When ordered Zr₀.₇₅Ti₀.₂₅N (space group No. 221) is calculated with r2SCAN meta-GGA, the unscreened plasma energy of free electrons is 7.10 eV, the least unscreened plasma energy over polarisations is 6.71 eV, the lowest plasmon is 3.03 eV, the width of clear window above plasmon is 0.00 eV, the plasmonic quality −ε1/ε2 at 633 nm is 6.2 and the sunlight absorbed by an opaque piece is 17 %.

When CuAg₂Sb (space group No. 123) is calculated with r2SCAN meta-GGA, the unscreened plasma energy of free electrons is 7.36 eV, the least unscreened plasma energy over polarisations is 7.16 eV, the lowest plasmon is 13.16 eV, the sunlight absorbed by an opaque piece is 32 %, the daylight through a 10 nm film is 23 % and the width of hyperbolic range is 0.00 eV.

We ran r2SCAN meta-GGA on Au₂MnMg (space group No. 123) and found that its unscreened plasma energy of free electrons is 7.46 eV, its least unscreened plasma energy over polarisations is 7.34 eV, its plasmonic quality −ε1/ε2 at 633 nm is 0.85, its sunlight absorbed by an opaque piece is 24 %, its daylight through a 10 nm film is 29 % and its width of hyperbolic range is 0.00 eV.

We ran r2SCAN meta-GGA on RhNi₂Ti₃ (space group No. 10) and found that its unscreened plasma energy of free electrons is 3.66 eV, its least unscreened plasma energy over polarisations is 3.12 eV, its lowest plasmon is 14.12 eV, its sunlight absorbed by an opaque piece is 43 %, its daylight through a 10 nm film is 27 % and its width of hyperbolic range is 0.00 eV.

When ScMgRh4Al2 (space group P4/mmm) is calculated with r2SCAN meta-GGA, the unscreened plasma energy of free electrons is 4.27 eV, the least unscreened plasma energy over polarisations is 4.18 eV, the plasmonic quality −ε1/ε2 at 633 nm is 0.02, the sunlight absorbed by an opaque piece is 45 %, the daylight through a 10 nm film is 27 % and the mean interband ε2 from 800 to 2500 nm is 30.

We ran r2SCAN meta-GGA on ordered TiGe₀.₂₅Si₀.₇₅ (space group No. 11) and found that its unscreened plasma energy of free electrons is 2.32 eV, its least unscreened plasma energy over polarisations is 2.26 eV, its lowest plasmon is 18.91 eV, its sunlight absorbed by an opaque piece is 46 %, its daylight through a 10 nm film is 27 % and its width of hyperbolic range is 0.00 eV.

We ran r2SCAN meta-GGA on InAu₅Mg₄ (space group No. 123) and found that its unscreened plasma energy of free electrons is 7.49 eV, its least unscreened plasma energy over polarisations is 6.89 eV, its plasmonic quality −ε1/ε2 at 633 nm is 2.0, its sunlight absorbed by an opaque piece is 15 %, its daylight through a 10 nm film is 22 % and its width of hyperbolic range is 0.00 eV.

We ran r2SCAN+U on Ni₄Cu₃CaO₁₂ (space group No. 204) and found that its unscreened plasma energy of free electrons is 2.68 eV, its sunlight absorbed by an opaque piece is 59 %, its daylight through a 10 nm film is 52 % and its mean interband ε2 from 800 to 2500 nm is 16.

When ordered BaZn₂Ge₀.₅Si₁.₅ (space group No. 115) is calculated with r2SCAN meta-GGA, the unscreened plasma energy of free electrons is 4.66 eV, the least unscreened plasma energy over polarisations is 1.87 eV, the lowest plasmon is 12.48 eV, the sunlight absorbed by an opaque piece is 45 %, the daylight through a 10 nm film is 21 % and the width of hyperbolic range is 0.37 eV.

We ran r2SCAN meta-GGA on Zr2Zn2Ga (space group P4/mbm) and found that its unscreened plasma energy of free electrons is 3.26 eV, its least unscreened plasma energy over polarisations is 2.85 eV, its lowest plasmon is 15.15 eV, its sunlight absorbed by an opaque piece is 46 %, its daylight through a 10 nm film is 20 % and its width of hyperbolic range is 0.00 eV.

We ran r2SCAN+rVV10 on CuTlFr₂Br₆ (space group No. 225) and found that its unscreened plasma energy of free electrons is 1.60 eV, its lowest plasmon is 1.95 eV, its width of clear window above plasmon is 2.14 eV, its sunlight absorbed by an opaque piece is 73 %, its daylight through a 10 nm film is 92 % and its mean interband ε2 from 800 to 2500 nm is 8.9.

We ran r2SCAN meta-GGA on Zn₅Au₄Sr₂ (space group No. 69) and found that its unscreened plasma energy of free electrons is 4.93 eV, its least unscreened plasma energy over polarisations is 4.10 eV, its lowest plasmon is 8.32 eV, its plasmonic quality −ε1/ε2 at 633 nm is 0.73, its sunlight absorbed by an opaque piece is 32 % and its daylight through a 10 nm film is 32 %.